First-principles data

- Tl$_{3}$Te$_{2}$ (space group P$\bar{3}$m1, #164), (10$\bar{1}$0) surface: r2SCAN γ$_{surf}$ 0.11 J/m^2